When an In atom (bonded to 5 O and 1 H; to 5 O without the defect; 2.02 Å from the defect) at an O vacancy holding one H (charge +1; as H on metal; the missing O was bonded to 4 In; nearest metals In at 2.3 Å, In at 2.4 Å, In at 2.5 Å, In at 2.5 Å and In at 3.0 Å) in amorphous In2O3 is calculated with LAK on r²SCAN geometries (remark: such values missed their lab check, which had only other elements; a learned potential made the glass; the sign means little, as η is near 1), the quadrupole coupling constant C_Q of ¹¹⁵In is -96 MHz. When an In atom (bonded to 6 O; 3.37 Å from the defect) at an O vacancy (charge +2; the missing O was bonded to 2 In and 1 Ga; nearest metals Ga at 2.0 Å, In at 2.0 Å, In at 2.5 Å, In at 3.4 Å and In at 3.4 Å) in In-Ga-O in the amorphous phase (In:Ga at. ratio 2:1) is calculated with HSE06 on r²SCAN geometries (remark: such values missed their lab check, which had only other elements; a learned potential made the glass), the quadrupole coupling constant C_Q of ¹¹⁵In is 113 MHz. We ran LAK on r²SCAN geometries on an In atom (bonded to 5 O at 2.07 to 2.33 Å) in amorphous In-Ga-Zn-O (In:Ga:Zn = 4:1:1) (quenched, defect-free, sample ID 7) (remark: such values missed their lab check, which had only other elements; a learned potential made the glass) and found that its quadrupole coupling constant C_Q of ¹¹⁵In is 79 MHz. When an In atom (bonded to 5 O; to 6 O without the defect; 2.55 Å from the defect) at an O vacancy (charge +2; the missing O was bonded to 2 In and 2 Zn; nearest metals Zn at 2.2 Å, In at 2.5 Å, In at 2.6 Å, Zn at 2.7 Å and Zn at 3.1 Å) in In-Zn-O in the amorphous phase (In:Zn at. ratio 1:2) is calculated with LAK on r²SCAN geometries (remark: such values missed their lab check, which had only other elements; a learned potential made the glass), the quadrupole coupling constant C_Q of ¹¹⁵In is -251 MHz. We ran LAK on r²SCAN geometries on an In atom (bonded to 6 O; 3.76 Å from the defect) at interstitial H (charge -1; as a hydroxyl; nearest metals Ga at 2.5 Å, In at 2.7 Å, Ga at 2.7 Å, In at 2.9 Å and Ga at 3.1 Å) in amorphous In-Ga-Zn-O (In:Ga:Zn = 3:1:1) (remark: such values missed their lab check, which had only other elements; a learned potential made the glass; it may ionize in a larger cell; metals trap two of the electrons, and in HSE06 such forms are almost never as stable as charge +1; includes a lasting rearrangement of the glass) and found that its quadrupole coupling constant C_Q of ¹¹⁵In is 98 MHz. We ran LAK on r²SCAN geometries on an In atom (bonded to 7 O at 2.12 to 2.37 Å) in amorphous In-Ga oxide (In:Ga = 3:1) (defect-free, quenched sample 5) (remark: such values missed their lab check, which had only other elements; a learned potential made the glass) and found that its quadrupole coupling constant C_Q of ¹¹⁵In is 189 MHz. We ran r²SCAN with semicore states on an In atom (bonded to 6 O at 2.05 to 2.40 Å) in In-Ga-O in the amorphous phase (In:Ga at. ratio 1:2) (quenched, defect-free, sample ID 8) (remark: such values missed their lab check, which had only other elements; a learned potential made the glass) and found that its quadrupole coupling constant C_Q of ¹¹⁵In is -308 MHz. We ran HSE06 on r²SCAN geometries on an In atom (neighbours O at 2.06, 2.12, 2.20 and 2.21 Å; H at 1.79 Å; nearest metal Zn at 3.25 Å; 1.79 Å from the defect) at an O vacancy holding one H (charge +1; as H on metal; the missing O was bonded to 4 In; nearest metals In at 2.1 Å, In at 2.2 Å, In at 2.4 Å, In at 2.8 Å and Zn at 3.7 Å) in amorphous In-Zn oxide (In:Zn = 2:1) (remark: such values missed their lab check, which had only other elements; a learned potential made the glass; the structure isn't a minimum in HSE06) and found that its quadrupole coupling constant C_Q of ¹¹⁵In is -246 MHz and its quadrupolar asymmetry is 0.13. When an In atom (bonded to 5 O; to 6 O without the defect; 2.72 Å from the defect) at an O vacancy (charge 0; the missing O was bonded to 2 In, 1 Ga and 1 Zn; nearest metals Zn at 1.5 Å, Ga at 1.6 Å, In at 2.7 Å, In at 2.7 Å and Zn at 3.2 Å) in amorphous In-Ga-Zn oxide (In:Ga:Zn = 2:1:2) is calculated with r2SCAN (remark: such values missed their lab check, which had only other elements; a learned potential made the glass), the quadrupole coupling constant C_Q of ¹¹⁵In is -238 MHz and the quadrupolar asymmetry is 0.83. We ran HSE06 on r²SCAN geometries on an In atom (with a share of the trapped electrons; neighbours O at 2.24, 2.25, 2.29, 2.31 and 2.61 Å; nearest metal Ga at 3.15 Å; 1.74 Å from the defect) at an O vacancy (charge 0; the missing O was bonded to 3 In and 1 Ga; nearest metals In at 1.7 Å, In at 2.0 Å, In at 2.4 Å, Ga at 2.4 Å and Ga at 3.4 Å) in amorphous In-Ga oxide (In:Ga = 1:1) (remark: such values missed their lab check, which had only other elements; a learned potential made the glass) and found that its quadrupole coupling constant C_Q of ¹¹⁵In is -59 MHz and its quadrupolar asymmetry is 0.57. When an In atom (with a share of the trapped electrons; neighbours O at 2.16, 2.22, 2.26 and 2.28 Å; nearest metal In at 2.87 Å; 1.91 Å from the defect) at an O vacancy with one H 2.3 Å away (charge -1; as H on metal; the missing O was bonded to 3 In; the metals nearest to the vacant site are In at 1.5 Å, In at 1.9 Å, In at 2.3 Å, In at 3.1 Å and In at 3.5 Å) in amorphous In-Ga-Zn-O (In:Ga:Zn = 10:1:1) is calculated with LAK on r²SCAN geometries (remark: such values missed their lab check, which had only other elements; a learned potential made the glass; it may ionize in a larger cell; metals trap two of the electrons, and in HSE06 such forms are almost never as stable as charge +1; the sign means little, as η is near 1), the quadrupole coupling constant C_Q of ¹¹⁵In is 321 MHz and the quadrupolar asymmetry is 0.95. When an In atom (bonded to 6 O at 2.04 to 2.32 Å) in amorphous In-Ga-Zn-O (In:Ga:Zn = 3:2:1) (quenched, defect-free, sample ID 8) is calculated with r²SCAN with semicore states (remark: such values missed their lab check, which had only other elements; a learned potential made the glass), the quadrupole coupling constant C_Q of ¹¹⁵In is -302 MHz. We ran LAK on r²SCAN geometries on an In atom (bonded to 6 O at 2.08 to 2.36 Å) in amorphous In-Zn oxide (In:Zn = 1:5) (defect-free, quenched sample 5) (remark: such values missed their lab check, which had only other elements; a learned potential made the glass) and found that its quadrupole coupling constant C_Q of ¹¹⁵In is 187 MHz. We ran LAK on r²SCAN geometries on an In atom (bonded to 5 O at 2.04 to 2.22 Å) in amorphous In-Zn oxide (In:Zn = 5:1) (defect-free, quenched sample 3) (remark: such values missed their lab check, which had only other elements; a learned potential made the glass) and found that its quadrupole coupling constant C_Q of ¹¹⁵In is 238 MHz. We ran HSE06 on r²SCAN geometries on an In atom (bonded to 5 O; 2.99 Å from the defect) at an O vacancy (charge 0; the missing O was bonded to 1 In and 2 Zn; nearest metals Zn at 1.6 Å, Zn at 1.7 Å, In at 1.8 Å, Zn at 2.8 Å and In at 3.0 Å) in amorphous In-Ga-Zn-O (In:Ga:Zn = 1:1:4) (remark: such values missed their lab check, which had only other elements; a learned potential made the glass) and found that its quadrupole coupling constant C_Q of ¹¹⁵In is 209 MHz. When an In atom (bonded to 5 O; 3.29 Å from the defect) at interstitial H (charge -1; as a hydroxyl; nearest metals Zn at 2.6 Å, Zn at 2.6 Å, In at 2.6 Å, In at 2.6 Å and Ga at 2.7 Å) in amorphous In-Ga-Zn-O (In:Ga:Zn = 5:1:3) is calculated with LAK on r²SCAN geometries (remark: such values missed their lab check, which had only other elements; a learned potential made the glass; metals trap two of the electrons, and in HSE06 such forms are almost never as stable as charge +1; includes a lasting rearrangement of the glass), the quadrupole coupling constant C_Q of ¹¹⁵In is 140 MHz. When an In atom (bonded to 5 O; to 6 O without the defect; 2.10 Å from the defect) at an O vacancy with one H 3.3 Å away (charge -1; as H on metal; the missing O was bonded to 3 In and 1 Zn; the metals nearest to the vacant site are In at 1.7 Å, In at 2.1 Å, In at 2.5 Å, In at 2.7 Å and Zn at 3.7 Å) in amorphous In-Ga-Zn-O (In:Ga:Zn = 3:1:2) is calculated with LAK on r²SCAN geometries (remark: such values missed their lab check, which had only other elements; a learned potential made the glass; it may ionize in a larger cell; metals trap two of the electrons, and in HSE06 such forms are almost never as stable as charge +1; the sign means little, as η is near 1), the quadrupole coupling constant C_Q of ¹¹⁵In is 195 MHz. We ran LAK on r²SCAN geometries on an In atom (bonded to 6 O at 2.11 to 2.37 Å) in amorphous In-Ga-Zn oxide (In:Ga:Zn = 1:3:6) (defect-free, quenched sample 6) (remark: such values missed their lab check, which had only other elements; a learned potential made the glass) and found that its quadrupole coupling constant C_Q of ¹¹⁵In is 185 MHz. When an In atom (bonded to 5 O at 2.05 to 2.52 Å) in amorphous In-Ga-Zn-O (In:Ga:Zn = 2:3:1) (quenched, defect-free, sample ID 8) is calculated with LAK on r²SCAN geometries (remark: such values missed their lab check, which had only other elements; a learned potential made the glass), the quadrupole coupling constant C_Q of ¹¹⁵In is 203 MHz. When an In atom (bonded to 6 O; 2.84 Å from the defect) at interstitial H (charge +1; as a hydroxyl; nearest metals Zn at 2.4 Å, Ga at 2.5 Å, Ga at 2.5 Å, In at 2.7 Å and In at 2.8 Å) in amorphous In-Ga-Zn oxide (In:Ga:Zn = 1:4:1) is calculated with HSE06 on r²SCAN geometries (remark: such values missed their lab check, which had only other elements; a learned potential made the glass), the quadrupole coupling constant C_Q of ¹¹⁵In is -229 MHz. When an In atom (bonded to 5 O; 3.64 Å from the defect) at an O vacancy holding one H (charge +1; as H on metal; the missing O was bonded to 2 Ga and 1 Zn; nearest metals Ga at 1.6 Å, Zn at 2.6 Å, Ga at 2.7 Å, Ga at 2.9 Å and Ga at 3.1 Å) in amorphous In-Ga-Zn oxide (In:Ga:Zn = 1:2:1) is calculated with r2SCAN (remark: such values missed their lab check, which had only other elements; a learned potential made the glass), the quadrupole coupling constant C_Q of ¹¹⁵In is -110 MHz and the quadrupolar asymmetry is 0.61. We ran LAK on r²SCAN geometries on an In atom (bonded to 5 O; 3.19 Å from the defect) at an O vacancy (charge +2; the missing O was bonded to 2 In and 1 Zn; nearest metals Zn at 2.3 Å, In at 2.3 Å, In at 2.8 Å, In at 3.1 Å and In at 3.2 Å) in amorphous In-Ga-Zn-O (In:Ga:Zn = 2:1:3) (remark: such values missed their lab check, which had only other elements; a learned potential made the glass) and found that its quadrupole coupling constant C_Q of ¹¹⁵In is -246 MHz. When an In atom (bonded to 6 O; to 5 O without the defect; 3.96 Å from the defect) at interstitial H (charge +1; as a hydroxyl; nearest metals Ga at 2.5 Å, In at 2.6 Å, Ga at 2.6 Å, Ga at 2.7 Å and In at 2.8 Å) in In-Ga-O in the amorphous phase (In:Ga at. ratio 1:5) is calculated with r2SCAN (remark: such values missed their lab check, which had only other elements; a learned potential made the glass), the quadrupole coupling constant C_Q of ¹¹⁵In is 274 MHz and the quadrupolar asymmetry is 0.54.